DFT (r2SCAN) gives Au substituting for Fe in WFe4Zn (F-43m) (1 in 16) a density of states within about 0.4 eV of the Fermi level of 0.646 states/eV per atom, a spin polarisation near the Fermi level of 1.35 %, a net spin moment of the cell of 31.15 μB and a largest spin moment on one atom of 2.544 μB.
hybrid DFT (HSE06) gives the Al_Ga defect (site 2 of 2) in Sc5Ga3 (C2/m, no. 12) (site fraction 1/12) a density of states within about 0.4 eV of the Fermi level of 0.543 states/eV per atom.
hybrid DFT (HSE06) gives the Va_Pd (q = 0) defect in Zr2PdSb3 (P-4m2, no. 115) (24-atom supercell) a density of states within about 0.4 eV of the Fermi level of 0.382 states/eV per atom.
hybrid DFT (HSE06) predicts that the Va_C (q = 0) defect (next to 1 C) in yttrium dicarbide (C2/m, no. 12) (24-atom supercell) has a density of states within about 0.4 eV of the Fermi level of 0.132 states/eV per atom.
OFR2 gives NpNi2 (C2/m, no. 12) a density of states within about 0.4 eV of the Fermi level of 1.566 states/eV per atom and a largest spin moment on one atom of 3.253 μB.
MGGAC predicts that the Va_Te (q = 0) defect (next to 3 Ta) in ZrTaS2Te2 (P3m1, no. 156) (24-atom supercell) has a density of states within about 0.4 eV of the Fermi level of 0.343 states/eV per atom.
DFT-LDA gives the Va_P (q = 0) defect (site 3 of 5) in Mo8P5 (Pm, no. 6) (26-atom supercell) a density of states within about 0.4 eV of the Fermi level of 0.663 states/eV per atom.
hybrid DFT (HSE06) gives Sn substituting for Sb (5-fold site) in La2Pd4AgSb3 (C222) (1 in 9) a density of states within about 0.4 eV of the Fermi level of 0.317 states/eV per atom.
AM05 gives the Hf_Ta defect in ScTaFe4 (F-43m, no. 216) (site fraction 1/4) a density of states within about 0.4 eV of the Fermi level of 0.871 states/eV per atom, a spin polarisation near the Fermi level of -4.22 % and a largest spin moment on one atom of 1.877 μB.
DFT (r2SCAN) gives the La_Ir (q = 0) defect (site 2 of 3) in LaIr2Ge (I41/amd, no. 141) (32-atom supercell) a density of states within about 0.4 eV of the Fermi level of 0.395 states/eV per atom.
MS-B86bl predicts that the C_i (q = 0) defect in Hf5ZrN6 (Cm, no. 8) (36-atom supercell) has a density of states within about 0.4 eV of the Fermi level of 0.238 states/eV per atom.
DFT (r2SCAN) gives the In_i (q = 0) defect in Zr3Co2In3 (P31m, no. 157) (24-atom supercell) a density of states within about 0.4 eV of the Fermi level of 0.625 states/eV per atom.
hybrid DFT (HSE06) predicts that In substituting for Zn in La4Ag3Zn (P4/mmm) (1 in 4) has a density of states within about 0.4 eV of the Fermi level of 0.789 states/eV per atom.
DFT (PBEsol) predicts that Nb3Hf2VGeSi2 (Amm2, no. 38) has a density of states within about 0.4 eV of the Fermi level of 0.661 states/eV per atom and an energy of mixing from Nb3Hf3GeSi2 and Nb3V3GeSi2 in the P-62m structure of 10.69 meV/atom.
hybrid DFT (HSE06) gives HfZr2N3 (P-6m2, no. 187) a density of states within about 0.4 eV of the Fermi level of 0.190 states/eV per atom.
DFT (r2SCAN) gives the Va_Se (q = 0) defect in ordered ScSe0.25S0.75 (Pm-3m, no. 221) (32-atom supercell) a density of states within about 0.4 eV of the Fermi level of 0.586 states/eV per atom.
DFT (r2SCAN) gives the Pd_Si (q = 0) defect in Pd8Si2P (P-1, no. 2) (33-atom supercell) a density of states within about 0.4 eV of the Fermi level of 0.406 states/eV per atom.
MN15-L gives IrAl3 (P63/mmc, no. 194) a density of states within about 0.4 eV of the Fermi level of 0.209 states/eV per atom.
v2-sregTM gives TbTi2Ga4 (I4/mmm, no. 139) a density of states within about 0.4 eV of the Fermi level of 1.161 states/eV per atom, a spin polarisation near the Fermi level of -33.05 % and a largest spin moment on one atom of 5.811 μB.
HISS predicts that Mg5Pt3 (I4/mcm) has a density of states within about 0.4 eV of the Fermi level of 0.299 states/eV per atom.
DFT (r2SCAN) predicts that a neutral Zr vacancy in ZrTa2C3 (I4/mmm) (30-atom cell) has a density of states within about 0.4 eV of the Fermi level of 0.246 states/eV per atom.
hybrid DFT (HSE06) gives NbPtGe (P21/m) a density of states within about 0.4 eV of the Fermi level of 0.359 states/eV per atom.
optB86b-vdW predicts that the Va_Zr (q = 0) defect in Zr2MoB6 (P6/mmm, no. 191) (27-atom supercell) has a density of states within about 0.4 eV of the Fermi level of 0.300 states/eV per atom.
r2SCAN+SOC gives Sc8Te (P-62m, no. 189) a density of states within about 0.4 eV of the Fermi level of 1.036 states/eV per atom.